Calculated properties

formula & symmetry & functional & remark & ΔHf [eV/atom] \\
\hline
ordered ZnS₀.₅Se₀.₅ & R3m & DFT (LDA) & doubtful: it includes the strain energy of another functional's geometry & -0.76 \\
LiMn₃C & Pm3̄m & SevenNet-l3i5 (machine-learned potential) & - & -0.05 \\
CsKPdSi₂ & P6̄m2 & hybrid DFT (HSE06) & - & -0.06 \\
RuCo2CuRh2Al6 & Pmm2 & PET-OMat-S (machine-learned potential) & - & -0.72 \\
Ni₃HgAl₂ & P4/mmm & DFT (r2SCAN) & - & -0.39 \\
W₃Cr₂ & P4/mmm & hybrid DFT (HSE06) & doubtful: it includes the strain energy of another functional's geometry & 0.42 \\
La₃Ru₂Ga₃ & C2/m & PET-OMat-S (machine-learned potential) & - & -0.50 \\
ordered ScAuTe₁.₇₅Se₀.₂₅ & R3m & DFT (r2SCAN) & doubtful: it includes the strain energy of another functional's geometry & -0.73 \\
Pd₇PbSb₂ & Fmmm & AM05 & doubtful: it includes the strain energy of another functional's geometry & -0.27 \\
InB₃AsSb₃ & Amm2 & DFT-PBEsol & - & 0.40 \\
LaLuNi₄Ga₂ & P6̄m2 & WC & - & -0.54 \\
Ba₂RuHgN & P4/mmm & MACE-MPA-0 (machine-learned potential) & - & -0.32 \\
LaAgOSe & P4/nmm & SevenNet-l3i5 (machine-learned potential) & - & -2.02 \\
ordered Hg₀.₂₅Zn₀.₇₅Se₀.₇₅Te₀.₂₅ & Imm2 & DFT (r2SCAN) & - & -0.61 \\
Co₆PtNi & Pmm2 & SCAN & doubtful: it includes the strain energy of another functional's geometry & -0.07 \\
ordered Sn₀.₇₅Ge₀.₂₅Se₂ & P3̄m1 & DFT (LDA) & doubtful: it includes the strain energy of another functional's geometry & -0.26 \\
Hf₄CrCN₄ & I4mm & MACE-MPA-0 (machine-learned potential) & - & -1.41 \\
IrNi₂AgO₆ & R3 & DFT (r2SCAN) & doubtful & -0.76 \\
LaIrSiP & P4/nmm & hybrid DFT (HSE06) & - & -1.34 \\
ScHOSe & Cmc2₁ & MACE-MPA-0+D3(BJ) (machine-learned potential) & - & -1.90 \\
ordered In₀.₅Ga₀.₅P₀.₅As₀.₂₅Sb₀.₂₅ & C2 & DFT-PBEsol & - & -0.20 \\
BaYGe2 & Cmcm & hybrid DFT (HSE06) & doubtful: it includes the strain energy of another functional's geometry & -0.74 \\
Cu₂PbAs₂ & I4̄2d & MS2 & - & 0.27 \\
Zr2MnCu & Immm & DFT (LDA) & doubtful: it includes the strain energy of another functional's geometry & -0.09 \\
HgPbSe & P4/nmm & DFT-PBEsol & - & -0.33 \\
Co2FeB2 & P4/mbm & DFT-PBEsol & - & -0.24 \\
BaSrAgSb & F4̄3m & DFT (r2SCAN) & - & -0.83 \\
Ba2InNbO6 & Fm-3m & DFT-PBEsol & - & -2.75 \\
AuAsS₄ & C2/c & SevenNet-l3i5 (machine-learned potential) & - & 0.06 \\
InGa₅P₂As₄ & P3m1 & DFT-PBEsol & - & -0.28 \\
LiNa₂F₆ & P321 & TPSS & doubtful: it includes the strain energy of another functional's geometry & -1.54 \\
Mo₃Rh₄Ir & Cmm2 & DFT (LDA) & doubtful: it includes the strain energy of another functional's geometry & -0.14 \\